Computed values

Within r2SCAN+rVV10, a shorted capacitor of polar (Pca21) Hf0.5Zr0.5O2 (001) between Ti-ended TiN(111) electrodes (8 cation planes thick, ordered alloy, rock-salt TiN strained to fit the film, abrupt single-domain model, polarization counted from cubic fluorite, with Sc in place of all the outermost cations and 1/2 O removed for each outermost cation at its top interface, polarized toward the top interface, planes counted from the interface that the polarization points away from) (remark: not checked against measurements; the film became distorted at an interface) is found to have a density of states at the Fermi level in cation plane 7 of 0.020 per eV per cation and a density of states at the Fermi level in cation plane 8 of 0.15 per eV per cation.

Within PBEsol ΔSCF on r2SCAN geometries, the Al_Ga-Zr_Ga complex in monoclinic Ga2O3 (charge +1, on the Ga site with 6 O at 1.94 to 2.07 Å, atom: O with 1 Ga at 1.87 Å, 1 Al at 1.91 Å and 1 Zr at 2.02 Å, 1.9 Å from the defect) (remark: such values missed their lab check) is found to have a core-level O 1s binding-energy shift (relative to the same site in the perfect crystal) of 0.63 eV and a core-level O 1s binding-energy shift (relative to the mean over O's sites in the perfect crystal) of 0.41 eV.

a V_O–2H complex near the o-Hf0.5Zr0.5O2(100)/a-SiO2 interface (0.6 Å into the amorphous SiO2 from interface 1) was studied in HSE06 (remark: one site in one model; this method missed its lab check), where its isotropic Zr-91 hyperfine coupling of the atom with the most spin (charge state +1) equals -120.9 MHz.

Within RPBE, Co substituting for Al at the Σ3 (112)[1-10] symmetric tilt grain boundary in IrAl with the CsCl structure (one solute atom per 0.88 nm²) (remark: not checked against measurements) is found to have a segregation energy from a substitutional site in bulk IrAl (negative if bound) (most stable site) of -0.13 eV.

Within rev-vdW-DF2//r2SCAN+rVV10, the removal of one surface atom as AlBr3(g) on initially bare α-Al2O3(1-102), after replacing 1.6 O per nm² by 2 Br each (1.22 nm² cell) (remark: not checked against measurements; a rebuilt layer, which a real surface needn't reach; an upper bound) is found to have a removal energy (at the easiest site found, with any ligands taken from the surface) of 4.07 eV.

The B_i defect in BN [F-43m, #216] (net spin 0 μB at charge +1 and 1 μB at charge 0, in a metastable form at charge 0) was studied in HISS (remark: such values missed their lab check), where its relaxation energy (charge +1, from the geometry of charge 0) equals 0.90 eV, its Huang Rhys factor (charge +1, from the geometry of charge 0) equals 9.0, its effective phonon energy (charge +1, along the +1/0 configuration coordinate) equals 93 meV, its relaxation energy (charge 0, from the geometry of charge +1) equals 0.59 eV, its Huang Rhys factor (charge 0, from the geometry of charge +1) equals 6.2 and its effective phonon energy (charge 0, along the +1/0 configuration coordinate) equals 83 meV.

An In atom (with a share of the trapped electrons; neighbours O at 2.14, 2.22, 2.22 and 2.29 Å; nearest metal In at 3.04 Å; 1.91 Å from the defect) at an O vacancy (charge 0; the missing O was bonded to 4 In; nearest metals In at 1.9 Å, In at 2.0 Å, In at 2.4 Å, In at 2.5 Å and In at 3.6 Å) in amorphous In2O3 (a-In2O3) was studied in LAK on r2SCAN geometries (remark: such values missed their lab check, which had only other elements; a learned potential made the glass; it may ionize in a larger cell), where its quadrupole coupling C_Q of ¹¹⁵In equals -270 MHz and its field-gradient asymmetry η equals 0.59.

the reaction RhCp(CO)2* → Rh(cyclo[CCHCHCHCH])(CO)2* + H* on Rh(211) precovered with 7.9 O per nm² (1.78 nm² cell) was studied in harmonic transition-state theory on optB88-vdW//rev-vdW-DF2 (remark: the same calculation in rev-vdW-DF2 missed its lab check on clean surfaces' barriers; the layer rearranges into a higher form than its reference, and a lower one may exist; may be too fast, as any rise to the separated fragments isn't counted), where its log10 of the reaction probability per collision from the gas (300 °C, if the layer doesn't block it) equals 0.0.

A Ga atom (neighbours O at 1.85, 1.92 and 1.96 Å; H at 1.54 Å; nearest metal Ga at 2.91 Å; 1.54 Å from the defect) at interstitial H (charge -1; as H on metal; nearest metals Ga at 1.5 Å, Zn at 2.8 Å, Zn at 2.9 Å, Ga at 3.1 Å and Ga at 3.2 Å) in non-crystalline Ga-Zn oxide of metal composition Ga:Zn = 1:1 was studied in r2SCAN (remark: not checked against measurements; a learned potential made the glass; usually not the lowest form at this charge; without the cell's charged background, about 0.2 eV higher per unit of positive charge; with the core hole its sign may differ), where its initial-state Ga 1s binding-energy shift (relative to its element's mean in the defect-free film) equals -0.33 eV and its initial-state Ga 1s binding-energy shift (relative to the same atom without the defect) equals -0.56 eV.

Within CCSD(T)//ωB97X-D3(BJ), the gas-phase dissociation ZrCl3(NMe2) → ZrCl3 + NMe2 (remark: not checked against measurements) is found to have a bond dissociation energy at 0 K of 3.99 eV.

Interstitial sulfur (S_i) diffusion in rutile GeO2 (path: the lowest for long-range travel along one line, charge +2) was studied in r2SCAN (remark: a rival form or path lies close; not checked against measurements), where its migration volume (positive if pressure raises the barrier) equals 1.4 Å³, its slope of the migration barrier with tensile biaxial strain in the (001) plane equals -217 meV/%, its slope of the migration barrier with tensile strain under uniaxial stress along [100] (minimum over orientations) equals -77 meV/% and its slope of the migration barrier with tensile strain under uniaxial stress along [100] (maximum over orientations) equals -37 meV/%.

Within HSE06, the Au_Si-B_Si complex in Si (in its lowest form at each charge) (remark: the spin is unsure) is found to have a lowest principal value of the elastic dipole (positive if it expands the crystal) (charge 0) of -15.1 eV, a middle principal value of the elastic dipole (positive if it expands the crystal) (charge 0) of -14.3 eV and a highest principal value of the elastic dipole (positive if it expands the crystal) (charge 0) of 0.6 eV.